With PBEsol on HSE06 geometries, we obtain for a complex of Si on the Al site and S on the N site (SiAl–SN) in 2H-aluminum nitride (charge +1, spin 1/2, about Cs symmetry, nucleus: Al with 4 N at 1.89 to 1.93 Å, 3.28 Å from the atom with the most spin) (remark: the sign means little, as η is near 1) a ²⁷Al nuclear quadrupole coupling constant (NQCC) of -1.91 MHz.
With rev-vdW-DF2, we obtain for CH3C on Rh(100) (surface cell area 1.16 nm²) a Φ at 6.9 adsorbates per nm² of 3.91 eV, a mean Bader partial charge summed over each adsorbate, at 6.9 adsorbates per square nanometer of -0.38 e, a Φ at 7.7 adsorbates per nm² of 3.81 eV, a mean Bader partial charge summed over each adsorbate, at 7.7 adsorbates per square nanometer of -0.36 e, a Φ at 8.6 adsorbates per nm² of 3.69 eV and a mean Bader partial charge summed over each adsorbate, at 8.6 adsorbates per square nanometer of -0.35 e.
With r²SCAN+rVV10, we obtain for EtOH adsorbed on fluorinated MgO(111), with 13.1 bridging F per nm² (associative (non-dissociative) adsorption at 1.09 nm⁻²) a net Bader charge of the adsorbate of 0.01 e and an adsorbate-induced shift of the vacuum level of -0.18 eV.
Calculations on the reaction IrCl(CO)3* → Ir(CO)3* + Cl* on Ir(111) precovered with 3.9 C2H5 per nm² (1.03 nm² cell) with harmonic transition-state theory on optB88-vdW//rev-vdW-DF2 (remark: the same calculation in rev-vdW-DF2 missed its lab check on clean surfaces' barriers; the saddle has no imaginary mode on a rigid slab; may be too fast, as any rise to the separated fragments isn't counted) yield a log10 of the reactive sticking coefficient at 300 °C, neglecting site blocking by the layer of 0.0.
With r²SCAN+rVV10, we obtain for an unsupported 8-cation-layer (011) slab cleaved from ferroelectric o-Hf0.5Zr0.5O2 (Pca21) (3 HCl adsorbed for every 37 Å² of each face, alternately stacked Hf and Zr planes, polar direction parallel to c) (remark: the same calculation in HSE06 missed its lab check; it may have no barrier to the lower form; some molecules are loosely bound and turn easily; sensitive to the arrangement of H; only metastable; the k-mesh can miss a band edge) an ionisation energy from the bulk band edge (polarisation's negative face) of 8.45 eV.
Calculations on a Tc-for-Ga substitution in InGaZnO4 (indium gallium zinc oxide) (P2/m, #10) (Ga and Zn ordered in rows, charge 0, spin 2, about Cs symmetry, nucleus: Ga with 5 O at 1.91 to 2.02 Å, 3.15 Å from the atom with the most spin) with HSE06 yield a ⁶⁹Ga quadrupole coupling constant of 14.4 MHz, an asymmetry parameter η of 0.33, a spin-up minus spin-down electron count in the atom's Voronoi cell of 0.006 electrons, a s contribution to the site's PAW-sphere spin magnetisation of 0.005 electrons and a spin-up minus spin-down p occupation in the atom's PAW sphere of 0.003 electrons.
Calculations on the gas-phase dissociative ionization e⁻ + Ti(CH2tBu)Cl3 → TiCl3⁺ + CH2tBu + 2 e⁻ with r²SCAN-D4//ωB97X-D3(BJ) (remark: not checked against measurements) yield a thermodynamic energy threshold E_thr at 0 K of 10.86 eV.
Calculations on Fe on the Ti site (FeTi) in Ti2AlN (P6_3/mmc) with r²SCAN yield a net Bader charge of iron of 0.15 e, a μ(Fe) of 2.81 μB, a V_rel of -2.8 Å3, a d_min(Fe-N) of 2.15 Å and a d_min(Fe-Al) of 2.71 Å.
Calculations on an O atom (bonded to 2 In, 1 Ga and 1 Zn; to 3 In and 1 Zn without the defect; 2.48 Å from the defect) at interstitial H (charge -1; as a hydroxyl; nearest metals Zn at 2.5 Å, In at 2.7 Å, Zn at 2.7 Å, Zn at 2.8 Å and In at 3.1 Å) in amorphous In-Ga-Zn oxide (In:Ga:Zn = 2:1:3) with r²SCAN (remark: not checked against measurements; a learned potential made the glass; metals trap two of the electrons, and in HSE06 such forms are almost never as stable as charge +1; includes a lasting rearrangement of the glass; without the cell's charged background, about 0.2 eV higher per unit of positive charge; with the core hole its sign may differ) yield an O 1s XPS binding energy shift (initial-state approximation) referenced to the mean of all O sites in the defect-free film of -0.83 eV and an initial-state O 1s core-level binding energy shift relative to the same atom in the defect-free structure of -0.67 eV.
With ωB97M-V/SMD//B3LYP-D4, we obtain for the reaction of HF2⁻ with the SiGe oxide model cluster Ge(OH)F2-OSiH3 in water that breaks the Ge–O bond (associative pathway, 3 additional explicit waters, etchant concentration 1 mol/L) (remark: this method missed its lab check; the change with temperature is unreliable) a ΔG‡ at 80 °C (maximum rise in G from the reactants or any prior on- or off-path minimum) of 45.7 kJ mol⁻¹ and a log10 of the Eyring rate constant per bond (s⁻¹) at 80 °C and 1 M etchant of 6.1.
With rev-vdW-DF2, we obtain for dissociation of adsorbed SiBr3CH3 into SiBr2CH3* and Br* on Si-terminated Mo5Si3(110) (remark: this method missed its lab check; DFT didn't follow the whole path) a saddle-point energy with respect to the gaseous reactant of -0.12 eV.
With r²SCAN ΔSCF on r²SCAN+rVV10 geometries, we obtain for a C atom (bonded to 2 H, N and C; one of 3 alike) of intact adsorbed Hf(NEtMe)4 on bare W(110) (coverage 0.67 per nm²) (remark: not checked against measurements) a core-level C 1s binding-energy shift (relative to C bonded to 2 H, N and C in gaseous Hf(NEtMe)4, after adding the adsorbate-free surface's work function) of -0.27 eV, an initial-state part of the C 1s shift (relative to C bonded to 2 H, N and C in gaseous Hf(NEtMe)4, after adding the adsorbate-free surface's work function) of 1.96 eV and a final-state (screening) part of the C 1s shift (relative to C bonded to 2 H, N and C in gaseous Hf(NEtMe)4, after adding the adsorbate-free surface's work function) of -2.23 eV.
With r²SCAN, we obtain for an O atom (bonded to 5 Zn; 3.92 Å from the defect) at interstitial H (charge -1; as H on metal; nearest metals Zn at 1.8 Å, Zn at 1.8 Å, Zn at 2.6 Å, Zn at 2.8 Å and Zn at 2.8 Å) in Ga-Zn-O in the amorphous phase (Ga:Zn at. ratio 1:5) (remark: not checked against measurements; a learned potential made the glass; usually not the lowest form at this charge; without the cell's charged background, about 0.2 eV higher per unit of positive charge; with the core hole its sign may differ) an O 1s XPS binding energy shift (initial-state approximation) referenced to the mean of all O sites in the defect-free film of -0.42 eV and an initial-state O 1s core-level binding energy shift relative to the same atom in the defect-free structure of -0.14 eV.
With PBE0-D3(BJ)//ωB97X-D3(BJ), we obtain for TaBr5 + CH3SH → Ta(CH3S)Br4 + HBr (gas-phase protonolysis) (remark: the same calculation in ωB97M-V missed its lab check on activation energies; the saddle lies below the separated products) an enthalpy of the singlet transition state relative to the separated reactants at 298 K of 5.5 kJ mol⁻¹.
With rev-vdW-DF2, we obtain for Zn_2 on H-terminated Si(100)-(2×1), one H per dimer atom (unreacted with the surface) (remark: the same calculation in r2SCAN+rVV10 missed its lab check) a ΔE(upright or heaped − flat-lying) of 0.04 eV.
With r²SCAN with half a core hole, we obtain for an O atom (of a hydroxyl; neighbours Ga at 1.95 Å (which has 5 O), Ga at 2.06 Å (5 O), In at 2.39 Å (6 O); H at 0.973 Å; 0.97 Å from the defect) at interstitial H (charge +1; as a hydroxyl; nearest metals Ga at 2.3 Å, Ga at 2.4 Å, In at 2.8 Å, Ga at 3.0 Å and Ga at 3.0 Å) in In-Ga-O in the amorphous phase (In:Ga at. ratio 1:2) (1 eV broadening applied, energy calibrant: measured ZnO peak) (remark: such values missed their lab check; a learned potential made the glass) an O K-edge onset energy (σ = 0.25 Mb) of 534.51 eV, a normalized first moment of the O K-edge XAS spectrum over 528–548 eV of 540.40 eV, a position of the 1st of 3 absorption peaks at the O K edge of 537.5 eV, an O K-edge NEXAFS peak energy (2nd peak out of 3) of 539.1 eV and a photon energy at the 3rd of 3 O K-edge absorption maxima of 540.4 eV.